DFT results

loss of one H atom from adsorbed CH₂C to the surface, forming CHC* and H*, on Al-terminated Ni₂Al₃(101̄1); optB88-vdW//rev-vdW-DF2 (remark: the same calculation in rev-vdW-DF2 missed its lab check); activation barrier from the adsorbed reactant 1.55 eV